Simulation summary

## orthorhombic Pt4AgTiCu4 [Pmmm], -3% biaxial strain in the (100) plane
CHGNet 0.3.0 (machine-learned potential) results
lowest optical phonon frequency at Γ (imaginary shown as negative): -37.28 cm-1

## trigonal Cd3Zn3SeTe5 [P3m1], +3% uniaxial strain along [0001]
r2SCAN meta-GGA results
lowest optical phonon frequency at Γ (imaginary shown as negative): 21.22 cm-1

## trigonal SrBi2O6 [P-31m], +4.5% biaxial strain in the (10-10) plane
r2SCAN meta-GGA results
lowest optical phonon frequency at Γ (imaginary shown as negative): 77.26 cm-1

## rhombohedral Ba2RhPd [R3m]
r2SCAN meta-GGA results
lowest optical phonon frequency at Γ (imaginary shown as negative): 48.06 cm-1

## rhombohedral Ca4N2HI [R-3m]
optB88-vdW results
lowest optical phonon frequency at Γ (imaginary shown as negative): 63.93 cm-1

## TiTa2W3 [Amm2]
PET-MAD-S 1.6 (machine-learned potential) results
lowest optical phonon frequency at Γ (imaginary shown as negative): 89.63 cm-1

## rhombohedral TiBr2 [R3m], on the lattice of TiCl2
rVV10 results
lowest optical phonon frequency at Γ (imaginary shown as negative): 138.3 cm-1

## trigonal Al3BP3Sb [P3m1]
DFT (PBEsol) results
lowest optical phonon frequency at Γ (imaginary shown as negative): 43.05 cm-1

## trigonal ordered Hg0.5Zn0.5S0.5Se0.5 [P3m1], +2% biaxial strain in the (0001) plane
r2SCAN meta-GGA results
lowest optical phonon frequency at Γ (imaginary shown as negative): 32.88 cm-1
mean κ_lat (T = 300 K): 1.084 W m-1 K-1
lattice thermal conductivity κ⊥ (normal to c) at room temperature: 1.211 W m-1 K-1
κL,c(300 K): 0.831 W m-1 K-1
mean phonon thermal conductivity κph at room temperature, excluding phonon-isotope scattering: 1.089 W m-1 K-1

## orthorhombic ordered ZnS0.2Te0.8 [Imm2]
PET-OMAD-S (machine-learned potential) results
lowest optical phonon frequency at Γ (imaginary shown as negative): 43.16 cm-1
mean κ_lat (T = 300 K): 7.963 W m-1 K-1
mean phonon thermal conductivity κph at room temperature, excluding phonon-isotope scattering: 8.187 W m-1 K-1

## trigonal Ga3AlNAs3 [P3m1]
GFN1-xTB (tight binding) results
lowest optical phonon frequency at Γ (imaginary shown as negative): 35.51 cm-1

## B2PSb [R3m], at 12 GPa
DFT (PBEsol) results
lowest optical phonon frequency at Γ (imaginary shown as negative): 137.9 cm-1
mean κ_lat (T = 300 K): 228.3 W m-1 K-1
lattice thermal conductivity κ⊥ (normal to c) at room temperature: 252.5 W m-1 K-1
κL,c(300 K): 179.8 W m-1 K-1
mean phonon thermal conductivity κph at room temperature, excluding phonon-isotope scattering: 290.5 W m-1 K-1

## CdTe, -1.6% uniaxial strain along [110]
DFT (PBEsol) results
lowest optical phonon frequency at Γ (imaginary shown as negative): 142.4 cm-1

## AlInSbBi [Pmm2]
DFT-LDA results
lowest optical phonon frequency at Γ (imaginary shown as negative): 36.33 cm-1

## tetragonal SrRuP [P4/nmm], -2.4% biaxial strain in the (001) plane
DFT (PBEsol) results
lowest optical phonon frequency at Γ (imaginary shown as negative): 86.01 cm-1

## NbCu2Zn3 [P4/mmm]
PET-OMat-S (machine-learned potential) results
lowest optical phonon frequency at Γ (imaginary shown as negative): 99.39 cm-1